Calculated properties

## Cl grain-boundary diffusion in fcc Rh along the Σ5 (310)[001] symmetric tilt boundary
DFT-PBEsol results
remark: the same calculation in r2SCAN missed its lab check
E<sub>seg</sub> relative to the most stable bulk Rh site (negative = bound): -1.53 eV

## Mo hopping along the Rh/TiN coincidence interface (Rh(111) ∥ TiN(111), Ti-terminated), 16:13 heterointerface supercell, azimuthal angle 13.9°, misfit strain of -0.4% and -0.4% accommodated in TiN
DFT-PBEsol results
remark: the same calculation in r2SCAN missed its lab check; an idealized interface; metastable, as the host can rebuild around the defect
E<sub>seg</sub> relative to the most stable bulk Rh site (negative = bound): 0.16 eV